DFT results

At the SevenNet-l3i5 (machine-learned potential) level, intermetallic Ru4Ni3PtAl8 [I4/mmm, tetragonal] shows a transverse speed of sound in a polycrystal of 2.663 km/s and an elastic Debye temperature of 378.5 K.

According to SevenNet-l3i5 (machine-learned potential), BiGaNi2TiHf [Fdd2, orthorhombic] has a transverse speed of sound in a polycrystal of 1.773 km/s and an elastic Debye temperature of 226.6 K.

At the PET-OMat-S (machine-learned potential) level, intermetallic Ru6Cu2IrCo6 [Cm, monoclinic] (remark: not the ground state) shows a transverse speed of sound in a polycrystal of 3.114 km/s and an elastic Debye temperature of 443.5 K.

At the MACE-MPA-0 (machine-learned potential) level, SnCa2Ba4GeTe8 [C2/m, monoclinic] shows a transverse speed of sound in a polycrystal of 2.019 km/s and an elastic Debye temperature of 199.5 K.

According to r2SCAN, Cd2Mg2S2TeSe [Pm, monoclinic] has a transverse speed of sound in a polycrystal of 1.980 km/s and an elastic Debye temperature of 220.5 K.

According to SevenNet-l3i5 (machine-learned potential), magnesium aluminum gallium oxide (Mg2AlGa3O8) [R-3m, rhombohedral] has a transverse speed of sound in a polycrystal of 4.028 km/s and an elastic Debye temperature of 611.3 K.

At the PET-MAD-S 1.6 (machine-learned potential) level, Hg2CuNa3Ge2S8 [C2, monoclinic] shows a transverse speed of sound in a polycrystal of 1.710 km/s and an elastic Debye temperature of 200.2 K.

At the PET-OMat-S (machine-learned potential) level, tantalum titanium chromium phosphide (TaTi2Cr3P3) [Amm2, orthorhombic] shows a transverse speed of sound in a polycrystal of 4.264 km/s and an elastic Debye temperature of 599.5 K.